First-principles data

Q: What does r²SCAN+rVV10 with HSE06 band edges give for the cubic CoSi2 (110)/t-ZrO2 (100) interface, lattice match 2 (remark: this method failed a lab check: a barrier's change between two metals on one substrate)?
A: The n-type barrier height is 1.63 eV and the p-type barrier height is 4.06 eV.

Q: What does r²SCAN+rVV10 give for the Nb2CS2/single-layer GeS contact?
A: The unrelaxed work of adhesion is 0.333 J m⁻², the out-of-plane spacing between the 2D layer and the electrode is 3.11 Å, the work function Φ of the contact is 5.78 eV and the ΔE_vac on adding the sheet is -0.457 eV.

Q: What does r²SCAN+rVV10 give for Fm-3m Pt(110) on F-43m CdTe(110)?
A: The minimum distance across the interface d_min is 2.59 Å and the interfacial dipole is 0.941 eV.

Task: estimate the r²SCAN+rVV10 result for ζ-Fe2N-type W2C (010) on rhombohedral Bi (0001).
Answer: work of separation per unit area 1.97 J m⁻², minimum distance across the interface d_min 2.53 Å and work function difference (film minus the substrate) 0.678 eV

Q: What does r²SCAN+rVV10 with HSE06 band edges give for Ce (001) on top of ZrO2-terminated BaZrO3 (001)?
A: The n-type barrier height is 0.371 eV.

Task: estimate the r²SCAN+rVV10 result for CuAu-I-type MnPt (001) on cubic BaZrO3 (100) (remark: this method failed a lab check: work of separation).
Answer: work of separation per unit area 1.68 J m⁻²

Q: What does r²SCAN+rVV10 with HSE06 band edges give for a B1 MgO (100)/orthorhombic RuGa2 (111) heterostructure?
A: The VBO (film − the substrate) is -3.68 eV and the CBO (film − the substrate) is 2.43 eV.

Q: What does r²SCAN+rVV10 with HSE06 band edges give for a cubic CaO (100)/orthorhombic InOF (011) heterostructure?
A: The VBO (film − the substrate) is 1.44 eV and the CBO (film − the substrate) is 3.61 eV.

Q: What does r²SCAN+rVV10 with HSE06 band edges give for P63mc AlN(10-10) on Pmn21 Cu2ZnSiS4(110)?
A: The VBO (film − the substrate) is -1.82 eV and the CBO (film − the substrate) is 1.13 eV.

Q: What does r2SCAN give for Cr3Si (Pm-3n)?
A: The E_f is -0.16 eV/atom.
In experiments on it, the formation enthalpy is -0.325 eV/atom (298 K).

Task: estimate the r²SCAN+rVV10 with HSE06 band edges result for an orthorhombic MoO3 (100)/hexagonal InN (11-20) heterostructure, lattice match 2.
Answer: VBO (film − the substrate) -2.37 eV and CBO (film − the substrate) 0.145 eV

Q: What does r²SCAN+rVV10 give for trigonal MgI2 (0001) on trigonal SnS2 (0001)?
A: The work of separation per unit area is 0.184 J m⁻², the minimum distance across the interface d_min is 3.77 Å and the interfacial dipole is -0.0878 eV.

Q: What does r2SCAN give for Ge (100) covered by Li?
A: The interface energy is -1.17 J m⁻².

Task: estimate the a learned potential, on a structure that it relaxed and DFT didn't result for SrNiO3 (Pnma) (partner: Pt(111)).
Answer: work of adhesion to Pt(111) from a machine-learning potential (structure relaxed with the potential, not with DFT) 0.82 J m⁻², W_ad/W_coh with Pt(111) (MLIP energies and geometry, not DFT-relaxed) 0.19 and specific interfacial energy with the (111) face of platinum from an ML force field (geometry optimised by the force field rather than DFT) 2.26 J m⁻²

Q: What does r²SCAN+rVV10 give for cubic HfN (100) on cubic PtAl (100)?
A: The work of separation per unit area is 2.69 J m⁻², the minimum distance across the interface d_min is 2.63 Å and the work function difference (film minus the substrate) is -2.20 eV.

Q: What does r²SCAN+rVV10 give for t-HfO2 (101) on zircon-type NbBO4 (100)?
A: The work of separation per unit area is 1.74 J m⁻², the minimum distance across the interface d_min is 1.85 Å and the interfacial dipole is -0.950 eV.